DFT results

Sr2AuTe in R-3m; r²SCAN+rVV10; largest principal plasma frequency: 2.81 eV
CaPbSe2 in R-3m; hybrid DFT (HSE06); hole density-of-states effective mass (HSE06): 0.27 m_e; conduction-band DOS effective mass from HSE06: 0.25 m_e; valence-band N_v*K* at the HSE06 level: 0.9; hole mass m_h along the lowest-mass direction with the HSE06 hybrid functional: 0.28 m_e; m_h* in the heaviest direction (HSE06): 0.29 m_e; HSE06 minimum direct VB1–VB2 splitting near the VBM: 0.97 eV
Sc2MoB5 in Cmcm, (151) surface; DFT (r2SCAN); surface energy: 2.53 J m⁻²
CoMg17O18 in P-3m1, temperature: 300; Boltzmann equation in r²SCAN+U (remark: without scattering by spins); average κ_lat (r2SCAN+U, 300 K): 28.7 W m-1 K-1
CaB4 in P4/mbm; DFT (r2SCAN); current spin polarization (I_maj − I_min)/(I_maj + I_min): 0.00 %; minimum plasma energy ħω_p over all directions: 2.54 eV; largest principal plasma frequency: 3.12 eV; resistivity scaling figure of merit ρ_0 × λ: 32.9 10⁻¹⁶ Ω m²; minimum ρλ over the transport axes: 25.9 10⁻¹⁶ Ω m²; resistivity–mean free path product along the least favorable axis: 38.1 10⁻¹⁶ Ω m²
VBrF2 in C2/m; r²SCAN+U+rVV10; computed difference between the minimum direct gap and the fundamental band gap of the freestanding monolayer: 0.00 eV; monolayer ionization potential: 6.85 eV; vacuum level difference across the freestanding monolayer: 0.00 eV; computed band gap shift of the free-standing single layer relative to the bulk: 0.10 eV; total magnetic moment per area of an isolated single layer: 0 μB per nm²
Ag5Ba2LaSe6 in C2/m; hybrid DFT (HSE06); computed minimum vertical gap between the valence and conduction bands: 2.13 eV
Al4CuLi in I4/mmm; DFT (r2SCAN); ρ(300 K): 8.4 micro-ohm cm
CdF5Lu in R-3; PBE0; net magnetic moment μ: 0.00 Bohr magnetons per atom
Mo3O7F2 in Amm2, wavelength: 555, thickness: 200; DFT-PBEsol; difference in %R between polarizations (λ = 555 nm): 11 points
hcp Re in P63/mmc; DFT (r2SCAN); relative spread of the superconducting gap Δ_k across the Fermi surface in r2SCAN: 62 %; intrinsic coherence length ξ_0 from r²SCAN: 80 nm; λ_L (clean limit, r2SCAN): 35 nm; λ⟨ω²⟩ (r2SCAN): 201 meV²; logarithmically averaged phonon energy ħω_log: 13.7 meV
Be2CoGe in Fm-3m; DFT (r2SCAN); E_f: 0.23 eV atom⁻¹
Br5Cs3Mn in I4/mcm; r²SCAN+U+rVV10 (remark: the magnetic order is undecided); highest magnetic moment on any atom: 4.40 μB; magnetisation μ_0M: 0.17 T; E(lowest non-FM order) − E(FM): 0.0 meV per magnetic atom
CaN2O2Y3 in C2/m, (101)-oriented surface; DFT (r2SCAN); work function φ: 2.39 eV
BaLaS6Sc2Tl in Cc; DFT (r2SCAN); net magnetic moment μ: 0.00 Bohr magnetons per atom
Al3La4 in P6/mmm; DFT (r2SCAN); theoretical density: 5.44 g/cm³; formation energy ΔE_cp relative to the most competing phases: 101 meV atom⁻¹; cohesive energy: 4.09 eV atom⁻¹; Fermi-level density of states: 0.96 per eV per atom
In2Ga4O9 in P63/mcm; DFT (r2SCAN); E_f: -1.98 eV atom⁻¹
Br2CNTaTi in Pmm2; DFT (r2SCAN); average volume per atom: 20.1 Å³/atom
MoScTc7Zr3 in Cm; DFT (r2SCAN); theoretical density: 8.90 g/cm³; formation energy ΔE_cp relative to the most competing phases: 10 meV atom⁻¹; cohesive energy: 6.20 eV atom⁻¹; Fermi-level density of states: 0.99 per eV per atom
MoO4Pb in I41/amd, (101)-oriented surface; DFT (r2SCAN); surface energy: 0.27 J m⁻²
Li2NaO4P in Pmn21; DFT (r2SCAN); shear modulus: 38 GPa; Young's modulus: 97 GPa
O6Rh2W in P-31m, temperature: 300; Boltzmann equation in r²SCAN; orientationally averaged κ_lat at 300 K from r2SCAN: 31.0 W m-1 K-1; lowest directional κ_L at 300 K (r2SCAN, phonon BTE): 27.86 W m-1 K-1; κ_ph anisotropy ratio (max/min, 300 K, r2SCAN-BTE): 1.17; mean relative phonon linewidth at 300 K (BTE, r2SCAN): 0.80 %; relative coherence contribution to the lattice thermal conductivity at 300 K (BTE, r2SCAN): 1.00 %
Be6PN3 in Ia-3; DD-RSH-CAM; computed DD-RSH-CAM minimum direct gap minus fundamental gap: 0.00 eV
Al6Ba6Ca2O18Sr in R-3m; DFT (r2SCAN); average volume per atom: 16.0 Å³/atom